* palmierite-type Nb2Ba3O8, Er dopant on a Nb site (Er_Nb), 1 in 4: PBEsol a-axis length 6.035 angstrom, unit-cell parameter c 21.31 angstrom, avg. dopant–NN distance (4 neighbors) 1.996 angstrom, change in average atomic volume 1.509 %
* RhY3Ge3 (space group P-1), In dopant on a Ge site (In_Ge) (next to 1 Ge, 3 Rh and 5 Y), 1 in 12: r²SCAN a-axis length 4.281 angstrom, lattice parameter b 5.746 angstrom, unit-cell parameter c 13.38 angstrom, avg. dopant–NN distance (9 neighbors) 2.974 angstrom, change in average atomic volume 1.421 %
* YInSe2 (space group R3m): HSE06 a-axis length 4.121 angstrom, unit-cell parameter c 23.57 angstrom, ρ_calc 5.196 g/cm^3, average nearest-neighbor distance 2.967 angstrom, closest atom–atom distance 2.862 angstrom
* Zr2Si (space group I4/mcm), Ni dopant on a Si site (Ni_Si), 1 in 8: r²SCAN a-axis length 6.603 angstrom, unit-cell parameter c 5.315 angstrom, avg. dopant–NN distance (10 neighbors) 2.770 angstrom, change in average atomic volume -0.462 %
* Al2Hf2Si2C5 (space group R3m), Cd dopant on an Al site (Cd_Al) (3-fold site), 1 in 8: r²SCAN a-axis length 3.284 angstrom, unit-cell parameter c 40.61 angstrom, avg. dopant–NN distance (3 neighbors) 2.047 angstrom, change in average atomic volume 1.857 %
* In2S3 (space group Fddd): r²SCAN a-axis length 7.538 angstrom, lattice parameter b 10.77 angstrom, unit-cell parameter c 22.73 angstrom
* ordered Ge3.5Si2.5C (space group R3m): r²SCAN a-axis length 3.738 angstrom, unit-cell parameter c 64.77 angstrom
* OsNbLi2O6 (space group R-3), vanadium dopant on an Os site, 1 in 4: r²SCAN (remark: not the ground state) a-axis length 5.109 angstrom, unit-cell parameter c 13.52 angstrom, avg. dopant–NN distance (6 neighbors) 1.885 angstrom, change in average atomic volume -1.284 %
* HfZn2O4 (space group Imma), Cd dopant on a Zn site (Cd_Zn) (4-fold site), 1 in 8: r²SCAN a-axis length 6.030 angstrom, lattice parameter b 6.304 angstrom, unit-cell parameter c 8.859 angstrom, avg. dopant–NN distance (4 neighbors) 2.161 angstrom, change in average atomic volume 2.653 %
* TiZnSiO5 (space group Cc), Bi dopant on a Si site (Bi_Si), 1 in 4: HSE06 a-axis length 7.174 angstrom, lattice parameter b 8.179 angstrom, unit-cell parameter c 7.636 angstrom, avg. dopant–NN distance (4 neighbors) 2.074 angstrom, change in average atomic volume 4.442 %
* AgAlO2 (space group P63/mmc), Pt substituting for Ag, 1 in 8: r²SCAN a-axis length 2.871 angstrom, unit-cell parameter c 12.24 angstrom, avg. dopant–NN distance (2 neighbors) 2.063 angstrom, change in average atomic volume -0.692 %
* In6P5As (space group Pmm2), Ru dopant on an In site (Ru_In) (site 4 of 4), 1 in 12: r²SCAN a-axis length 4.183 angstrom, lattice parameter b 12.45 angstrom, unit-cell parameter c 5.898 angstrom, avg. dopant–NN distance (4 neighbors) 2.326 angstrom, change in average atomic volume -2.281 %
* Mg2PdAl (space group P63/mmc): r²SCAN a-axis length 4.387 angstrom, unit-cell parameter c 8.642 angstrom, ρ_calc 4.196 g/cm^3, average nearest-neighbor distance 2.699 angstrom, closest atom–atom distance 2.533 angstrom
* TaSc8 (space group I4/mmm): r²SCAN a-axis length 9.684 angstrom, unit-cell parameter c 4.570 angstrom, ρ_calc 4.189 g/cm^3, average nearest-neighbor distance 3.087 angstrom, closest atom–atom distance 3.043 angstrom
* ordered Ga0.375Al0.625P0.625As0.375 (space group Cm): r²SCAN a-axis length 25.70 angstrom, lattice parameter b 3.924 angstrom, unit-cell parameter c 6.788 angstrom, cell angle beta (conventional cell) 94.99 degrees
* KNbO3 (space group Amm2), Re substituting for Nb, 1 in 6: r²SCAN a-axis length 3.978 angstrom, lattice parameter b 5.636 angstrom, unit-cell parameter c 5.636 angstrom, avg. dopant–NN distance (6 neighbors) 1.932 angstrom, change in average atomic volume -2.913 %
* NbMn2S6, O substituting for S (next to 1 Mn and 2 Nb) in a sheet, 1 in 18: r²SCAN a-axis length 3.352 angstrom, lattice parameter b 17.18 angstrom, out-of-plane distance between the outermost atoms 3.182 angstrom, avg. dopant–NN distance (3 neighbors) 2.019 angstrom, areal strain based on area per atom -1.085 %
* Pt2SnSe6, nanosheet: r²SCAN a-axis length 6.478 angstrom, out-of-plane distance between the outermost atoms 2.807 angstrom
* CrPt6Au (space group P4/mmm), Ga substituting for Au, 1 in 4: r²SCAN a-axis length 3.916 angstrom, unit-cell parameter c 7.920 angstrom, avg. dopant–NN distance (12 neighbors) 2.781 angstrom, change in average atomic volume -0.627 %
* body-centered cubic V, substitutional Ti (Ti_V), 6.25% Ti: r²SCAN a-axis length 2.999 angstrom, avg. dopant–NN distance (8 neighbors) 2.645 angstrom, change in average atomic volume 1.566 %
* CuPdLa2Ge2 (space group P-6m2), Si dopant on a Ge site (Si_Ge) (next to 3 Pd), 25% Si: r²SCAN a-axis length 4.285 angstrom, unit-cell parameter c 8.503 angstrom, avg. dopant–NN distance (3 neighbors) 2.474 angstrom, change in average atomic volume -0.660 %
* Ta5C2N3 (space group Cm), Nb dopant on a Ta site (Nb_Ta) (site 5 of 5), 1 in 15: r²SCAN a-axis length 7.713 angstrom, lattice parameter b 2.982 angstrom, unit-cell parameter c 10.04 angstrom, avg. dopant–NN distance (6 neighbors) 2.258 angstrom, change in average atomic volume 0.057 %
* SnTiSe4 (space group P-1): r2SCAN+D3(BJ) a-axis length 3.677 angstrom, lattice parameter b 6.551 angstrom, unit-cell parameter c 12.59 angstrom
* In7As4Sb3 (space group R3): r²SCAN a-axis length 11.78 angstrom, unit-cell parameter c 10.91 angstrom
* tolovkite (IrSbS) (space group P213): HSE06 a-axis length 6.036 angstrom, ρ_calc 10.45 g/cm^3, average nearest-neighbor distance 2.463 angstrom, closest atom–atom distance 2.450 angstrom [measured: a = 6.036 Å (pyrite type, 298 K, ordered), density = 10.5 g/cm³ (tolovkite)]
* Al6As5Sb (space group P-4m2): r²SCAN a-axis length 4.075 angstrom, unit-cell parameter c 17.27 angstrom
* Cd5ZnSTe5 (space group P3m1), Cu substituting for Cd (site 4 of 5), 1 in 15: r²SCAN a-axis length 4.457 angstrom, unit-cell parameter c 22.16 angstrom, avg. dopant–NN distance (4 neighbors) 2.513 angstrom, change in average atomic volume -1.931 %
* montebrasite (LiHAlPO5), Pb dopant on an Al site (Pb_Al) (site 1 of 2), 1 in 4: HSE06 a-axis length 5.225 angstrom, lattice parameter b 5.287 angstrom, unit-cell parameter c 7.254 angstrom, avg. dopant–NN distance (6 neighbors) 2.278 angstrom, change in average atomic volume 9.777 %
* Sr2Ag3ZnAl4 (space group C222): r²SCAN a-axis length 6.290 angstrom, lattice parameter b 6.309 angstrom, unit-cell parameter c 10.94 angstrom
* CrB-type MnB, Re dopant on a Mn site (Re_Mn), 1 in 12: r²SCAN a-axis length 3.001 angstrom, lattice parameter b 7.742 angstrom, unit-cell parameter c 2.957 angstrom, avg. dopant–NN distance (7 neighbors) 2.230 angstrom, change in average atomic volume 2.962 %
* AlPt, (110)-cut slab, about 9 Å thick: PBEsol a-axis length 3.064 angstrom, lattice parameter b 4.333 angstrom, average nearest-neighbor distance 2.576 angstrom, out-of-plane distance between the outermost atoms 6.553 angstrom
* MnTe2 (space group Cmcm): rVV10 a-axis length 3.904 angstrom, lattice parameter b 6.555 angstrom, unit-cell parameter c 12.50 angstrom